Simulation summary

DFT-HSE06 run on Si→Sb substitution at the Ti5Si3(10-11)/Si(001) junction interface, incorporated dose: 1.69x10^14 at/cm2 (remark: an idealized interface; the same calculation in r2SCAN failed its lab check) finished: dopant-induced shift of the electron Schottky barrier = -0.04 eV
DFT-HSE06 run on Si→Al substitution at the IrSi(001)/Si(111) junction interface, incorporated dose: 1.3x10^14 at/cm2 (remark: another sort of site lies lower; an idealized interface; the same calculation in r2SCAN failed its lab check) finished: dopant-induced shift of the electron Schottky barrier = -0.19 eV
DFT-r2SCAN run on Si→Bi substitution at the MoSi2(001)/Si(110) junction interface, incorporated dose: 0.8x10^14 at/cm2 (remark: an idealized interface; this method failed its lab check) finished: dopant-induced shift of the electron Schottky barrier = -0.12 eV
DFT-r2SCAN run on chlorine at an interfacial interstitial position in the NiGe(212)/Ge(001) contact, incorporated dose: 0.78x10^14 at/cm2 (remark: another sort of site lies lower; the Fermi level reaches a band edge; an idealized interface; this method failed its lab check) finished: dopant-induced shift of the electron Schottky barrier = -0.07 eV